compound & symmetry & case & functional & remark & formation energy [eV] \\
\hline
intermetallic Pd$_{3}$Cu & I4/mmm, tetragonal & point defect $\mathrm{Pd_{Cu}}^{×}$, 32-site supercell, μ_Pd at the Pd-rich limit & PET-MAD-S 1.6 (machine-learned potential) & - & 0.0 \\
Hf$_{2}$Ti$_{2}$C$_{3}$N & R$\bar{3}$m, rhombohedral & point defect $\mathrm{C_{i}}^{×}$, supercell size: 32 atoms, reference: pure elements & r2SCAN+rVV10 & doubtful: it includes the strain energy of another functional's geometry & 4.4 \\